When O_i near the a-HfO2/a-In3GaZn2O8 interface (1.8 Å into the amorphous In3GaZn2O8 from interface 1, bonded to 1 Hf + 1 In + 1 O at charge +2, bonded to 2 Hf + 1 Zn at charge -2) is calculated with DFT-HSE06 (remark: one site in one model; a metastable level; its depth differs with its charge; this method missed its lab check), the (-1/-2) charge transition level above the a-In3GaZn2O8 VBM is 1.23 eV, the (-1/-2) charge transition level below the CBM of amorphous In3GaZn2O8 is 1.03 eV, the (-1/-2) charge transition level above the a-HfO2 VBM is 1.57 eV and the (-1/-2) charge transition level below the CBM of amorphous HfO2 is 3.98 eV.
We ran DFT-HSE06 on a defect pair of a Fe interstitial and Al on a lattice site (Fe_i–Al_Si) in diamond cubic silicon (#227) (charge 0, spin 3/2, about Cs symmetry, nucleus: Si with 4 Si at 2.35 to 2.39 Å and 1 Fe at 2.80 Å, 2.8 Å from the atom with the most spin) and found that its spin density integrated over the atom's Voronoi cell is -0.017 electrons, its net s-electron spin within the atom's projector augmented-wave sphere is 0.001 electrons, its spin-up minus spin-down p occupation in the atom's PAW sphere is -0.009 electrons and its integrated d spin density inside the atomic PAW sphere is 0.002 electrons.